Calculated properties

NbVO₅ (No. 62) by r2SCAN => lattice constant a 11.90 Å, lattice constant b 5.557 Å, lattice constant c 6.981 Å
HgGa₄P₄Se (No. 8), As substituting for P (As_P) (site 1 of 4), 1 in every 12 substituted by PBEsol => theoretical widest gap near the Fermi level 0.695 eV, theoretical gap between filled and empty levels 0.695 eV
tetragonal potassium tetrahydridoborate (001), 6.5 Å thick layer by PBEsol => ionization energy 6.6 eV
Ti2W (I4/mmm), (110) surface, 9.0 Å film by optB88-vdW => work function 4.7 eV
NbPt₂Al₅ (No. 69) by PET-OMat-S (machine-learned potential) => volume 16 Å³/atom
ε-iron monosilicide (No. 198) by PBEsol+DMFT => largest lasting moment of a d shell in the paramagnet 0.288 μB, largest instantaneous moment of a d shell 1.604 μB
Tl₂Fe₃S₄ (No. 72), Zn substituting for Tl (Zn_Tl), 25% Zn-doped by PBEsol+DMFT => largest lasting moment of a d shell in the paramagnet 1.039 μB, largest instantaneous moment of a d shell 2.050 μB
La₅Si₂Te (No. 69), neutral Si antisite on the Te site (Si_Te), periodic cell with 32 atoms by PBEsol => mean outward shift of the defect site's first shell of neighbours -0.128 Å, largest shift of a host atom 0.405 Å
Pt7Cu (Fm-3m), Sn substituting for Cu, 25% Sn by PBEsol (remark: doubtful) => density of states within about 0.4 eV of the Fermi level 1.074 states/eV per atom
half-Heusler TiFeTe by HSE06 => theoretical widest gap near the Fermi level 1.996 eV, theoretical gap between filled and empty levels 1.996 eV
copper metagermanate, neutral missing O atom (v_O) (site 2 of 3) in a sheet, periodic cell with 30 atoms by r²SCAN+rVV10 (remark: not the ground state; doubtful) => electron affinity 6.0 eV
InGaZnO4 (R3m), (11-20) surface, 6.6 Å film by r2SCAN => mean distance to the nearest neighbour 1.937 Å, distance between the film's outermost nuclei 5.213 Å, shortest distance between two atoms 1.851 Å